## free-standing (100) slab of polar orthorhombic (Pca21) ZrO2 with 6 cation layers, polar axis [001], bare (1×2) slab, 1 Zn on Zr sites and 1 oxygen vacancy per 51 Å², dopants in the 2nd cation layer
r²SCAN on r²SCAN+rVV10 geometries results
remark: not checked against measurements
solution energy (taking up wurtzite ZnO and giving off monoclinic ZrO2): 1.037 eV per Zn
change on doping in the vacuum-level step (face near the dopants minus far face): 0.19 eV